First-principles data

formula & space group & case & theory & remark & result \\
\hline
adlayer of Me-amd on Al/Cu-terminated θ-CuAl2(101) & - & 1.41 nm² cell, Me-amd: N,N'-dimethylacetamidinate & optB88-vdW//rev-vdW-DF2 & not checked against measurements; the surface itself rearranges; may be far too high, as forms that rebuild the surface were set aside & average formation energy per adsorbate at a coverage of 5.0 nm⁻², relative to gas-phase CH4, NH3 and H2 4.09 eV \\
oxygen-vacancy–nitrogen complex near the interface of an amorphous Al2O3 film on amorphous InGaZnO4 & - & 6.6 Å into the a-InGaZnO4 from interface 2 & TASK & one site in one model; a metastable level in HSE06; the glass itself may hold the carrier; includes a wider rearrangement of the stack; its depth differs with its charge; the same calculation in HSE06 missed its lab check & thermodynamic charge-state transition energy (+1/0) measured from the valence band top of amorphous InGaZnO4 0.38 eV \\
HfZrO4 & Pc & Si on Hf's site, net spin 0 μB at charge 0 and 1 μB at charge -1, in a metastable form at charge -1 & HSE06 & it has rearranged away from the named sites; the host also self-traps holes; such values missed their lab check & photoluminescence linewidth at 0 K for recombination of a valence-band hole with the defect in charge state -1 0.55 eV \\
aluminum nitride & - & complex formed by a substitutional Li impurity at the Al site and a substitutional Mg impurity at the Al site, charge -1, spin 1, about Cs symmetry, nucleus: N with 3 Al at 1.90 to 1.91 Å and 1 Li at 2.23 Å, 3.48 Å from the atom with the most spin & HSE06 & - & ¹⁴N Fermi contact hyperfine constant 10.4 MHz; dipolar hyperfine coupling T of ¹⁴N (A∥ = A_iso + 2T) 17.6 MHz; ¹⁴N quadrupole coupling constant e²qQ/h 5.59 MHz; EFG asymmetry (Vxx − Vyy)/Vzz 0.02; site spin magnetisation (Voronoi-cell integration) 0.761 electrons; s-orbital spin population in the atom's PAW sphere 0.017 electrons \\
gas-phase dissociation TeMe(NiPr2) → TeMe + NiPr2 & - & - & r2SCAN-D4//ωB97X-D3(BJ) & not checked against measurements & dissociation energy at 0 K 1.44 eV \\
Ir(EtCp)(CO)2 adsorbed on Ir(111) precovered with 5.6 CO per nm² & - & 1.61 nm² surface supercell & rev-vdW-DF2 & this method missed its lab check on clean surfaces; an adsorbate's ring lies on the surface, and has nearly left its metal; it binds differently on the clean surface & change in adsorbate binding energy from the clean surface (positive = weakened, negative = strengthened) 0.98 eV \\
alpha-quartz silicon dioxide & P3_221, trigonal & complex formed by a substitutional Ga impurity at the Si site and a substitutional Ge impurity at the Si site, q = 0, S = 1/2, approximately C1 symmetry & HSE06 & HSE06, which gave the structure, may spread the hole too far & total net spin on gallium atoms -0.01 electrons; total net spin on germanium atoms -0.01 electrons; total net spin on oxygen atoms 1.02 electrons; total net spin on silicon atoms 0.00 electrons \\
transition state of the gas-phase protolysis Ru(acac)2(CO)2 + HI → Ru(acac)I(CO)2 + Hacac & - & singlet path; Hacac: acetylacetone (enol), acac: acetylacetonate & ωB97X-V & - & abs(ν_imag) 109 cm-1; overall charge on the first reactant's atoms by Hirshfeld (stockholder) partitioning 0.33 e \\
amorphous In-Zn oxide (In:Zn = 1:2) & - & Zn atom (bonded to 4 O; 3.75 Å from the defect) at an O vacancy holding one H (charge -1; as H on metal; the missing O was bonded to 1 In and 3 Zn; nearest metals Zn at 1.9 Å, Zn at 2.1 Å, In at 2.3 Å, Zn at 2.4 Å and Zn at 2.8 Å) & r2SCAN & not checked against measurements; a learned potential made the glass; it may ionize in a larger cell; metals trap two of the electrons, and in HSE06 such forms are almost never as stable as charge +1; without the cell's charged background, about 0.2 eV higher per unit of positive charge; with the core hole its sign may differ & ΔEB(Zn 1s, initial state) with respect to the pristine-film Zn average 0.02 eV; Zn 1s binding energy shift in the initial-state approximation, relative to the same atom without the defect 0.16 eV \\
Si0.5Ge0.5(100)-(2×1), with one H on each dimer atom & - & etch step (*Ge)2(*SiH)Ge• + XeF2(g) → (*Ge)2(*SiH)GeF + XeF(g) (the dangling bond taking F from XeF2), 1.22 nm² cell & r2SCAN+rVV10 & not checked against measurements; one random arrangement of the alloy & E_ads = E(surface + reactant) − E(surface) − E(reactant) -0.23 eV \\
gaseous SbH2 & - & name: antimony dihydride & binary-encounter-Bethe (BEB) theory on G0W0 levels//ωB97X-D3(BJ) & not checked against measurements & Maxwell-averaged electron ionisation rate coefficient ⟨σv⟩ at Te = 2 eV 4.1e-16 m³/s; Maxwell-averaged electron ionisation rate coefficient ⟨σv⟩ at Te = 3 eV 2.7e-15 m³/s; Maxwell-averaged electron ionisation rate coefficient ⟨σv⟩ at Te = 5 eV 1.4e-14 m³/s; Maxwell-averaged electron ionisation rate coefficient ⟨σv⟩ at Te = 10 eV 5.8e-14 m³/s \\
breaking of the Si-N bond by F⁻(aq) in silicon nitride modeled as the cluster Si(NH2)3-NH2 & - & associative attack at 1 molar etchant, with 4 more water molecules included explicitly & r2SCAN-D4/SMD//B3LYP-D4 & this method missed its lab check; the change with temperature is unreliable; ωB97M-V's Si-N barriers are far below those from measured etch rates & lg(k/s⁻¹) per bond from Eyring theory at 80 °C and c(etchant) = 1 mol/L 4.3 \\
added Ni atom in a-SiCN:H (H content 21 at.%) & - & Fermi level in the centre of the gap & r2SCAN+rVV10 on r2SCAN geometries & not checked against measurements; the glass is a bond-switching model; the guest binds to a flaw of the glass in some cells & preferred charge state 0.00 e \\
prereaction complex for gas-phase formation of RhHCl3F from RhCl3 and HF by oxidative addition (OA) & - & total electron spin 0 & PW6B95-D3(BJ)//ωB97X-D3(BJ) & not checked against measurements; a ground state's spin is unsure & relative enthalpy at 298 K (vs. separated reactants) -41.8 kJ/mol \\
amorphous In-Zn oxide (In:Zn = 5:1) & - & O atom (bonded to 4 In; 2.69 Å from the defect) at interstitial H (charge -1; as H on metal; nearest metals In at 1.8 Å, In at 1.9 Å, In at 3.0 Å, In at 3.5 Å and Zn at 3.6 Å) & HSE06 on r2SCAN geometries & such values missed their lab check; a learned potential made the glass; usually not the lowest form at this charge & C_Q(¹⁷O) -1.71 MHz \\
monoclinic zirconium dioxide & - & complex formed by a substitutional F impurity at the O site and a substitutional Ti impurity at the Zr site, charge 0, spin 1/2, on the O site with 3 Zr at a mean 2.09 Å, about C1 symmetry, nucleus: Zr with 7 O at 2.06 to 2.29 Å, 3.38 Å from the atom with the most spin & r2SCAN on HSE06 geometries & hardly checked against measurements for such a metal; the isotropic part is numerically unsure by about 3 MHz; the isotropic part lacks core polarization; in a test radical the isotropic part was over 25% off the all-electron value & isotropic hyperfine parameter a for zirconium-91 -3.86 MHz \\
Zn4SeS3 & P-43m, cubic & Fe interstitial defect, chemically ordered alloy & DD-RSH-CAM & a lower state may be missing; a further charge may be stable; this method missed its lab check & most positive stable charge state 2 e \\
reactant complex (RC) of the silylation GaF3(g) + Si2Cl6(g) → Ga(SiCl3)F2(g) + SiCl3F(g) & - & total electron spin 0 & ωB97X-D3(BJ) & - & d(Si–F) for the bond formed by the reaction 2.88 angstrom; Si-F MBO (bond formed on reaction) 0.04 \\
beta-silicon nitride & - & substitutional vanadium impurity at the Si site, charge -1, spin 1, about Cs symmetry, nucleus: Si with 4 N at 1.68 to 1.74 Å, 3.07 Å from the atom with the most spin & HSE06 & - & site spin magnetisation (Voronoi-cell integration) 0.006 electrons; s-orbital spin population in the atom's PAW sphere 0.002 electrons; p-projected spin magnetization within the atom's PAW sphere 0.003 electrons; d-orbital spin population in the atom's PAW sphere 0.001 electrons \\
Pt transport along the coincidence interface of Rh(111) with α-Al2O3(0001), Al-terminated & - & 3:1 surface unit cells, twist angle 30°, in-plane strain in Al2O3 of -2.2% and -2.2% & RPBE & the same calculation in r2SCAN missed its lab check; an idealized interface; the cell's two interfaces act on each other across the thin layer & energy of the segregated solute minus that at its most stable site in bulk Rh -0.02 eV \\
reaction Ti(CH3)Cl3* + Si* → Ti(CH3)Cl2* + SiCl* on Si-terminated C54-TiSi2(111) precovered with 8.8 Si per nm² & - & 1.36 nm² surface supercell & RPBE//rev-vdW-DF2 & the barrier may be too low, as DFT didn't follow the whole path; DFT didn't follow the whole path & ΔE‡ from the separately adsorbed reactants 0.26 eV \\
Pt2Al3 & P-3m1, trigonal & freestanding 1.17 nm (10-10) film, 10 atomic layers, Al-terminated on both sides, T = 300 K, transport along [0001] & PBEsol on rescaled r2SCAN geometries & not checked against measurements & ballistic-limit G/W (chemical potential shift Δμ = -0.2 eV) 3.21 G₀/nm; ballistic-limit G/W (chemical potential shift Δμ = -0.1 eV) 3.20 G₀/nm; ballistic-limit G/W (chemical potential shift Δμ = +0.1 eV) 3.51 G₀/nm; ballistic-limit G/W (chemical potential shift Δμ = +0.2 eV) 3.85 G₀/nm \\
orthorhombic antimony sulfide & - & substitutional Na impurity at the Sb site, 4c site, 6-fold coordinated by sulfur, average site–S distance 2.84 Å & DD-RSH-CAM & - & most positive stable charge state 2 e \\
RhCl3* on Al/Rh-terminated RhAl(110) precovered with 3.0 CH3CH(CH2)CH3/nm² & - & 1.01 nm² surface supercell & RPBE//rev-vdW-DF2 & the same calculation in rev-vdW-DF2 missed its lab check on clean surfaces; the layer rearranges into a higher form than its reference, and a lower one may exist; an adsorbed state may be short-lived; it may split as it lands & adsorption energy ΔE_ads (exothermic negative) -2.39 eV; change in adsorbate binding energy from the clean surface (positive = weakened, negative = strengthened) 0.62 eV \\
amorphous gallium-zinc oxide (1:1 Ga:Zn) & - & Ga atom (bonded to 4 O; 3.37 Å from the defect) at interstitial H (charge -1; as a hydroxyl; nearest metals Ga at 2.3 Å, Zn at 2.4 Å, Zn at 2.6 Å, Zn at 2.7 Å and Zn at 2.9 Å) & r2SCAN & not checked against measurements; a learned potential made the glass; metals trap two of the electrons; without the cell's charged background, about 0.2 eV higher per unit of positive charge; with the core hole its sign may differ & ΔEB(Ga 1s, initial state) with respect to the pristine-film Ga average -0.30 eV; Ga 1s binding energy shift in the initial-state approximation, relative to the same atom without the defect 0.04 eV \\
bixbyite indium(III) oxide & Ia-3, cubic & substitutional Mg impurity at the In site, 6-fold O-coordinated In site, mean distance 2.19 Å, total magnetic moment 1 μB for q = 0 and 0 μB for q = -1, metastable configuration for q = -1 & HSE06 & the same atoms are lower as another defect; from an extrapolated curve; such barriers missed their lab check, and real ones can be far lower & Marcus barrier height for electron trapping at the defect with charge 0 0.10 eV \\
amorphous indium-gallium oxide (1:5 In:Ga) & - & O atom (bonded to 3 Ga; 2.37 Å from the defect) at an O vacancy with one H 4.1 Å away (charge +1; as H on metal; the missing O was bonded to 3 Ga; the metals nearest to the vacant site are Ga at 2.2 Å, Ga at 2.6 Å, Ga at 2.9 Å, Ga at 3.1 Å and Ga at 3.1 Å) & r2SCAN & such values missed their lab check; a learned potential made the glass & C_Q(¹⁷O) 4.96 MHz; electric-field-gradient (EFG) asymmetry η 0.61 \\
titanium mononitride & Fm-3m, cubic & Ga interstitial defect & r2SCAN & - & q_Bader(Ga) 1.32 e; Ga magnetic moment 0 μB; relaxation volume 20.9 Å³; closest Ga-N contact 1.87 angstrom; closest Ga-Ti contact 2.28 angstrom \\
Si(001)-2×1 with the top layer replaced by Ge, H-covered elsewhere & - & band of the wag of BH2 bonded to two Ge (one mode per cell) at the reacting site after the step B2H6(g) → BH3* + BH3(g) (at the two atoms of one dimer (bare Ge and bare Ge)), 2.4 nm² supercell & PBEsol & not checked against measurements; the product may have lower forms & out-of-plane IR intensity per cell 0.7 km/mol \\
amorphous gallium-zinc oxide (2:1 Ga:Zn) & - & O atom (bonded to 2 Ga and 1 Zn; 2.91 Å from the defect) at an O vacancy holding one H (charge -1; as H on metal; the missing O was bonded to 2 Ga and 1 Zn; nearest metals Ga at 1.8 Å, Ga at 1.9 Å, Ga at 3.1 Å, Ga at 3.1 Å and Zn at 3.3 Å) & r2SCAN & such values missed their lab check; a learned potential made the glass; metals trap two of the electrons & C_Q(¹⁷O) 2.95 MHz; electric-field-gradient (EFG) asymmetry η 0.27 \\
amorphous In-Ga oxide (In:Ga = 3:1) & - & O atom (bonded to 2 In and 1 Ga; 2.67 Å from the defect) at interstitial H (charge -1; as H on metal; nearest metals In at 1.8 Å, Ga at 2.1 Å, In at 2.7 Å, In at 2.9 Å and In at 3.3 Å) & r2SCAN & not checked against measurements; a learned potential made the glass; usually not the lowest form at this charge; without the cell's charged background, about 0.2 eV higher per unit of positive charge; with the core hole its sign may differ & ΔEB(O 1s, initial state) with respect to the pristine-film O average 0.16 eV; O 1s binding energy shift in the initial-state approximation, relative to the same atom without the defect -0.24 eV \\
gaseous Ge(MeCp)2 & - & name: bis(methylcyclopentadienyl)germanium & binary-encounter-Bethe (BEB) theory on Hartree-Fock orbitals with an ωB97M-V threshold & not checked against measurements & total electron impact ionisation cross-section at 50 eV 29.7 Å²; total electron impact ionisation cross-section at 70 eV 31.0 Å²; total electron impact ionisation cross-section at 100 eV 29.8 Å²; total electron impact ionisation cross-section at 200 eV 23.2 Å²; total electron impact ionisation cross-section at 500 eV 13.4 Å²; total electron impact ionisation cross-section at 1000 eV 8.09 Å² \\